Calculated properties

Ga1 In2 N5 Sc2 (R-3m), neutral In vacancy, 30-atom simulation cell, with respect to the elemental phases by r2SCAN+rVV10 => ΔE_f 5.35 eV
In5GaP4As2 (P3m1), neutral As interstitial, 36-atom cell by MS0 (remark: doubtful) => total spin moment m_s of the cell 0.333 μB, largest on-site spin moment 0.054 μB
Co1 Pt1 Zn2(110) (Fm-3m), 4.2 Å slab by HSE06 hybrid DFT (remark: doubtful: it includes the strain energy of another functional's geometry) => E_surf 0.52 J/m^2
Au1 Sb1(010) (Pnma), 7.6 Å slab by MS-PBEl => calculated E_gap 0.00 eV